formula	space group	theory	ρ_calc [g/cm^3]	formation energy with respect to competing phases [meV/atom]	cohesive energy (E_coh) [eV per atom]
Hg6Si3Te11	P1	r²SCAN	6.49	50	2.20